Q: What does r²SCAN give for Ir-193 Mossbauer data on IrAg2Zn5 [I4/mmm]?
A: The quadrupolar splitting for Ir is -0.79 mm/s, the zz component of the Ir electric-field-gradient tensor in its principal axis system is -5.13 ×10²¹ V/m² and the asymmetry parameter of the electric field gradient at Ir is 0.00.

In experiments on Mg2Sn (Fm-3m), the formation enthalpy is -18.3 kcal/mol (298 K).
Task: estimate the MS2 result for antifluorite Mg2Sn.
Answer: ΔH_f -0.19 eV/atom

Q: What does HSE06+SOC give for ZnInGeAs3 [Cm]?
A: The Seebeck coefficient along the most conductive principal axis at room temperature without doping is -169 μV/K, the Seebeck coefficient along the most conductive principal axis at 600 K without doping is -107 μV/K, the Seebeck coefficient along the most conductive principal axis at 900 K without doping is -110 μV/K, the S (undoped, second-best conducting axis, 300 K) is -368 μV/K and the S (undoped, second-best conducting axis, 600 K) is -192 μV/K.

Task: estimate the r²SCAN result for half-Heusler HfIrBi [F-43m].
Answer: N(E_F) including spin-orbit coupling 0.006 per eV per atom

Q: What does r2SCAN+SOC give for Cs2HgMnCl6 [Fm-3m]?
A: The Mn orbital magnetic moment (spin quantization axis along c) is 0.003 μB and the orbital magnetic moment of manganese with spins along the b axis is 0.003 μB.

Task: estimate the r²SCAN result for Pt2Au3 [R-3m].
Answer: zz component of the Pt electric-field-gradient tensor in its principal axis system -6.54 ×10²¹ V/m² and asymmetry parameter of the electric field gradient at Pt 0.00

Q: What does r2SCAN+rVV10 with HSE06 band edges give for Sn on Ge's site in SnGe7Te8 [R3m] (site 9b at 0.17 0.83 0.33, in the growth that favours it most)?
A: The formation energy with the Fermi level at midgap is 0.03 eV.

Q: What does r²SCAN give for MgIrIn [Pmmm]?
A: The zz component of the Ir electric-field-gradient tensor in its principal axis system is -18.2 ×10²¹ V/m² and the asymmetry parameter of the electric field gradient at Ir is 0.75.

Task: estimate the r2SCAN+U result for TiV2MoO6 [R3].
Answer: O c-axis RMS displacement at 298 K 0.076 Å and root mean square atomic displacement (O, ⊥ c, 298 K) 0.074 Å

Task: estimate the r²SCAN result for Mg3RhAu [Cmcm].
Answer: zz component of the Au electric-field-gradient tensor in its principal axis system -0.76 ×10²¹ V/m², asymmetry parameter of the electric field gradient at Au 0.68, Au NQCC (absolute value) 10.0 MHz and highest nuclear quadrupole resonance frequency of gold 5.38 MHz

Task: estimate the r2SCAN shifted to the HSE06 gap result for Rb6Pd2O5 [Cm].
Answer: α_direct at λ = 589 nm 52 per μm

Task: estimate the r²SCAN result for Ba3Sc2TeO9 [P63mc].
Answer: hole Fröhlich coupling constant 4.62, binding energy of the hole polaron 263 meV and effective mass of the hole polaron 7.9 m0

Q: What does r²SCAN give for Au-197 Mossbauer data on Y3AuIn3 [C2/m]?
A: The quadrupolar splitting for Au is 1.67 mm/s, the zz component of the Au electric-field-gradient tensor in its principal axis system is 15.5 ×10²¹ V/m² and the asymmetry parameter of the electric field gradient at Au is 0.35.

Task: estimate the r2SCAN with hybrid band edges result for amorphous Nb2O5 on monolayer WS2 (remark: a learned potential made the glass; this method failed its lab check).
Answer: conduction band offset (CBO, Nb2O5 relative to WS2) -0.134 eV

Q: What does r²SCAN give for MgIn12Sn6 [R-3]?
A: The E above hull is 91 meV atom⁻¹.

Q: What does r²SCAN give for NaBaP3O9 [P212121] (at 600 K)?
A: The lattice thermal conductivity κ_L in the a direction is 0.58 W m⁻¹ K⁻¹.

Q: What does HSE06+SOC give for p-type conduction in WMo2S6 [P3m1]?
A: The maximum PF/τ at room temperature with a Seebeck coefficient of at least 100 μV/K in magnitude is 2.9 ×10¹⁰ W/(m K² s) and the maximum PF/τ at 600 K with a Seebeck coefficient of at least 100 μV/K in magnitude is 11 ×10¹⁰ W/(m K² s).

Q: What does HSE06 with a spin-orbit shift give for a PbI2/MgAl2Se4 van der Waals heterostructure?
A: The computed bandgap of MgAl2Se4 is 2.101 eV and the computed bandgap of PbI2 is 2.450 eV.

Task: estimate the r2SCAN+rVV10 result for a Sn (100) coating on quartz-structured SiO2 (0001).
Answer: equilibrium interface separation d_eq 3.42 Å

Q: What does r2SCAN with HSE06 band edges give for an aluminum substitutional on tin in benitoite-type BaSnSi3O9 (under the most favorable growth conditions for the defect) (remark: further charges may be stable)?
A: The formation energy with the Fermi level at midgap is 0.52 eV.

Task: estimate the r²SCAN result for Li3CeU2Se6 [C2/m].
Answer: ⟨V_Bader⟩(Li) 4.2 Å^3, ⟨V_Bader⟩(Ce) 21.2 Å^3, ⟨V_Bader⟩(U) 22.2 Å^3 and ⟨V_Bader⟩(Se) 36.7 Å^3

Task: estimate the r²SCAN result for Ba2RhAu [P21/m].
Answer: zz component of the Au electric-field-gradient tensor in its principal axis system 25.6 ×10²¹ V/m², asymmetry parameter of the electric field gradient at Au 0.56, Au NQCC (absolute value) 339 MHz and highest nuclear quadrupole resonance frequency of gold 178 MHz

Task: estimate the r²SCAN result for AuSn3P2 [I4/mmm].
Answer: zz component of the Au electric-field-gradient tensor in its principal axis system -7.61 ×10²¹ V/m², asymmetry parameter of the electric field gradient at Au 0.00, Au NQCC (absolute value) 101 MHz and highest nuclear quadrupole resonance frequency of gold 50.3 MHz

Q: What does r2SCAN with HSE06 band edges give for Mg2SiO4 [P-3m1] (remark: only lower bounds)?
A: The n-type doping limit below the CBM is 0.86 eV.

Q: What does HSE06+SOC give for holes in Na2(NH3)2B12H12 [P-3m1] (remark: The holes are so heavy that they may hop rather than move in bands, which the calculation assumes)?
A: The Seebeck coefficient (1e+18 cm⁻³ doping, 300 K) is 796 μV/K, the Seebeck coefficient (1e+19 cm⁻³ doping, 300 K) is 598 μV/K, the Seebeck coefficient (1e+20 cm⁻³ doping, 300 K) is 400 μV/K and the Seebeck coefficient (1e+21 cm⁻³ doping, 300 K) is 204 μV/K.

Q: What does r²SCAN give for Zr4FeAu [P4/mcc]?
A: The zz component of the Au electric-field-gradient tensor in its principal axis system is 2.51 ×10²¹ V/m², the asymmetry parameter of the electric field gradient at Au is 0.00, the Au NQCC (absolute value) is 33.2 MHz and the highest nuclear quadrupole resonance frequency of gold is 16.6 MHz.

Q: What does r²SCAN give for Mn3Pd2Au [P4/mmm]?
A: The Au NQCC (absolute value) is 12.6 MHz and the highest nuclear quadrupole resonance frequency of gold is 6.28 MHz.

Task: estimate the r2SCAN+rVV10 result for P-4m2 AlGaAs2(100) [zincblende (110)] on Pnma GdScO3(001).
Answer: dipole potential step across the interface 1.76 eV

Q: What does r2SCAN+SOC give for Cr2Ni5Rh [Immm]?
A: The MCA constant is 0.12 MJ/m³ and the anisotropy energy E_ani is 0.0097 meV per magnetic atom.

Task: estimate the r²SCAN result for Ir-193 Mossbauer data on ScNiRhIr [Pmmm].
Answer: quadrupolar splitting for Ir -2.05 mm/s, zz component of the Ir electric-field-gradient tensor in its principal axis system -13.1 ×10²¹ V/m² and asymmetry parameter of the electric field gradient at Ir 0.29

Q: What does r²SCAN give for Mg4RhIrSi2 [P-6m2]?
A: The zz component of the Ir electric-field-gradient tensor in its principal axis system is -2.27 ×10²¹ V/m², the asymmetry parameter of the electric field gradient at Ir is 0.00, the Ir NQCC (absolute value) is 44.8 MHz and the highest nuclear quadrupole resonance frequency of iridium is 22.4 MHz.

Task: estimate the r2SCAN with HSE06 band edges result for a native zinc interstitial in thortveitite-type Zn2P2O7 (under the most favorable growth conditions for the defect) (remark: further charges may be stable).
Answer: formation energy with the Fermi level at midgap 1.38 eV